{"compound": "P63mc InN(10-10) on R-3m NaErS2(0001)", "method": "r2SCAN+rVV10", "work of separation [J m⁻²]": 0.868, "shortest film–substrate distance [Å]": 2.42, "interfacial dipole energy [eV]": 2.43}
{"compound": "F-43m GaN(111)A on P63mc ZnO(0001)B", "method": "r2SCAN+rVV10", "work of separation [J m⁻²]": 4.55, "shortest film–substrate distance [Å]": 1.90}
{"compound": "ZrOS(100) with a Cu(100) overlayer", "method": "r2SCAN+rVV10", "remark": "this method failed a lab check: work of separation", "work of separation [J m⁻²]": 1.79}
{"compound": "LiOH(001) with a V₃Sn(100) overlayer", "method": "r2SCAN+rVV10", "remark": "this method failed a lab check: work of separation", "work of separation [J m⁻²]": 0.801}
{"compound": "Cu₃VSe₄(100) with a SrMoO₄(001) overlayer", "method": "r2SCAN+rVV10", "work of separation [J m⁻²]": 0.476, "shortest film–substrate distance [Å]": 2.00, "interfacial dipole energy [eV]": -0.148}
{"compound": "PbS(100) with a SrHfO₃(010) overlayer", "method": "r2SCAN+rVV10", "work of separation [J m⁻²]": 1.37, "shortest film–substrate distance [Å]": 2.64, "interfacial dipole energy [eV]": -0.311}
{"compound": "Fm-3m SrSe(100) on Pa-3 MgSe2(100)", "method": "r2SCAN+rVV10", "work of separation [J m⁻²]": 0.692, "shortest film–substrate distance [Å]": 2.98, "interfacial dipole energy [eV]": -1.65}
{"compound": "GaP(111)B with a Ga(001) overlayer", "method": "r2SCAN+rVV10", "remark": "this method failed a lab check: work of separation", "work of separation [J m⁻²]": 1.51}
{"compound": "La₃TaO₇(001) with a CaF₂(110) overlayer, coincidence cell 2", "method": "r2SCAN+rVV10", "work of separation [J m⁻²]": 1.67, "shortest film–substrate distance [Å]": 2.30, "interfacial dipole energy [eV]": 0.514}
{"compound": "BaSe(100) with a Ti₅Si₄(001) overlayer", "method": "r2SCAN+rVV10", "remark": "this method failed a lab check: work of separation", "work of separation [J m⁻²]": 1.45}
{"compound": "Im-3m Mo(100) on Fd-3m MgAl2O4(110), fit 3", "method": "r2SCAN+rVV10", "remark": "this method failed a lab check: work of separation", "work of separation [J m⁻²]": 1.88}
{"compound": "Fm-3m KCl(100) on Fm-3m AgCl(100)", "method": "r2SCAN+rVV10", "work of separation [J m⁻²]": 0.345, "shortest film–substrate distance [Å]": 2.81, "interfacial dipole energy [eV]": -1.13}